[r2SCAN+rVV10] methylated amorphous SiO2 (a model of SiOCH), with 2.8 Si-CH3 and 1.4 OH per nm², carrying the product of O-H* + Mo(NtBu)2(NMe2)2 → O-Mo(NtBu)2(NMe2)* + HNMe2, reaction Mo(NtBu)2(NMe2)* + H2 → MoH(NtBu)2* + HNMe2, 1.45 nm² cell (remark: one patch of a glass that a learned potential made; the reference surface relaxed to a lower form; the slab may have a lower form): dTS(H–N) of the bond formed in the reaction = 1.52 Å, dTS(Mo–H) of the bond formed in the reaction = 1.94 Å, interatomic H–H distance at the TS for a bond that breaks = 0.90 Å, dTS(Mo–N) of the bond cleaved in the reaction = 2.12 Å, TS imaginary frequency (lower bound) = 917 cm⁻¹, ZPE correction to ETS (reference: separated reactants) = 0.11 eV
[DD-PBE0] Cl occupying the oxygen site in a-InGaZnO4 cooled from the melt at 270 K/ps, O site with d(O–Ga) = 1.83 Å, d(O–Zn) = 2.02 Å and d(O–In) = 2.14, 2.21 Å in the defect-free cell, εF at CBM, μ = ½E(Cl2) and ½E(O2) (remark: a learned potential made the glass; not checked against measurements; one site in one model): E_f (q = +1) = 3.42 eV